First-principles data

According to r2SCAN on HSE06 geometries, a Si–Ca defect pair (Si_{Zr}–Ca_{Zr}) in m-O2Zr (charge -1, spin 1/2, about C1 symmetry, nucleus: Ca with 7 O at 2.19 to 2.61 Å, part of the defect, 4.69 Å from the atom with the most spin) (remark: this charge is never the stable one; the isotropic part lacks core polarization) has an isotropic ⁴³Ca hyperfine coupling a of -1.32 MHz and an axial ⁴³Ca hyperfine coupling b (A∥ = a + 2b) of -0.64 MHz.

According to r2SCAN on HSE06 geometries, Ca on Hf's site next to Zr on Hf's site in monoclinic HfO2 in P21/c (charge -1, spin 1/2, about C1 symmetry, nucleus: Ca with 7 O at 2.20 to 2.39 Å, part of the defect, 2.36 Å from the atom with the most spin) (remark: this charge is never the stable one; the isotropic part lacks core polarization) has an isotropic ⁴³Ca hyperfine coupling a of -8.71 MHz and an axial ⁴³Ca hyperfine coupling b (A∥ = a + 2b) of -2.54 MHz.

At the DD-PBE0 on HSE06 geometries level, a Fe–Ca defect pair (Fe_{Ga}–Ca_{Ga}) in monoclinic Ga2O3 (charge -1, spin 5/2, on the Ga site with 6 O at a mean 2.00 Å and the Ga site with 6 O at a mean 2.00 Å, about C1 symmetry, nucleus: Ca with 6 O at 2.16 to 2.31 Å, part of the defect, 3.08 Å from the atom with the most spin) (remark: the isotropic part lacks core polarization) shows an isotropic ⁴³Ca hyperfine coupling a of -0.40 MHz and an axial ⁴³Ca hyperfine coupling b (A∥ = a + 2b) of -0.17 MHz.

At the r2SCAN on HSE06 geometries level, C on N's site next to Ca on Al's site in wurtzite AlN in P63mc (charge -1, spin 1/2, about C3v symmetry, nucleus: Ca with 3 N at 2.19 to 2.20 Å and 1 C at 2.25 Å, part of the defect, 2.25 Å from the atom with the most spin) (remark: the isotropic part lacks core polarization) shows an isotropic ⁴³Ca hyperfine coupling a of -62.9 MHz and an axial ⁴³Ca hyperfine coupling b (A∥ = a + 2b) of -8.03 MHz.